Simulation summary

LaMn4In8 in I4/mmm, #139 was studied in DFT (PBEsol), where its mass density equals 8.338 g/cc, its mean NN distance equals 2.840 Å, its cell parameter a equals 9.584 Å, its cell parameter along the c axis equals 5.538 Å and its first-shell ⟨d⟩ at the In site equals 3.065 Å.

ordered HgSe0.5Te0.5 in P-4m2, #115 was studied in DFT (PBEsol), where its formation enthalpy equals -0.16 eV atom⁻¹.

Within DFT (PBEsol), TlLaAsCl in R3m, #160 is found to have a theoretical minimum direct band gap of 2.095 eV.

Within rev-vdW-DF2, TiMoS4 in P-6m2, #187 (P = 0.5 GPa) is found to have an atomic volume of 18.1 Å³ per atom.

Within DFT (PBEsol), SnGeSi2O8 in Immm, #71 (+3% [001]/[100] shear strain) is found to have a conduction-band effective mass of 0.30 m0.

In5Al3P4As4 in Cm, #8 was studied in DFT (r2SCAN), where its formation enthalpy equals -0.47 eV atom⁻¹.

Within hybrid DFT (HSE06), a sheet of MnI2 (remark: not the ground state) is found to have a theoretical band-gap energy of 3.11 eV.

Within WC, ordered W0.5Mo0.5B2 in P-3m1, #164 (under biaxial strain of +2.4% in the (0001) plane) is found to have an electronic density of states near the Fermi level (within about 0.4 eV) of 0.283 states/eV per atom.

CrMnSbO6 in P4_2nm, #102 was studied in PBE+U, where its atomic volume equals 10.8 Å³ per atom.

Within PBE+U, V3AsO7 in R3m, #160 is found to have a maximum site-projected spin moment of 1.940 μ_B.

ordered Mg0.5Zn0.5 in R-3m, #166 was studied in DFT (LDA), where its electronic density of states near the Fermi level (within about 0.2 eV) equals 0.388 states/eV per atom and its average band velocity magnitude at EF equals 11.38 10⁵ m/s.

Ti2Ta3Nb3C4 in P3m1, #156 (-1.5% [0001] uniaxial strain, lateral dimensions fixed) was studied in DFT (PBEsol), where its theoretical band-gap energy equals 0.00 eV.

Within DFT (PBE), a 2D sheet of VSeTe (+3% uniaxial strain along the shortest lattice vector, other dimensions fixed) (remark: doubtful: the gap is so narrow that the bands may be inverted) is found to have a reciprocal of the direction-averaged inverse hole effective mass of 0.907 m0.

Within DFT (PBEsol), cubic HfO2 in Fm-3m is found to have a bulk elastic modulus of 272 GPa. When HfO2 (PbCl2 type, Pnma) is measured, the bulk modulus is 340 GPa.

CoCu in P3m1, #156 was studied in DFT (r2SCAN), where its electronic density of states near the Fermi level (within about 0.2 eV) equals 0.486 states/eV per atom, its spin polarization near EF equals -41.91 % and its maximum site-projected spin moment equals 1.947 μ_B.

Within DFT (PBEsol), PtMn in P4/mmm, #123 (uniaxial strain ε = +2% along [001]) (remark: doubtful: the run may have ended in a false, metastable or unconverged electronic or spin state) is found to have an electronic density of states near the Fermi level (within about 0.4 eV) of 0.602 states/eV per atom, a maximum site-projected spin moment of 3.439 μ_B, a ΔE vs. the undeformed cell of 3.105 meV per atom and an applied uniaxial stress (σ > 0 for tension) of 3.882 GPa. In experiments on unstrained PtMn (tetragonal, P4/mmm), the ordered moment is 4.3 μB (for Mn, 290 K).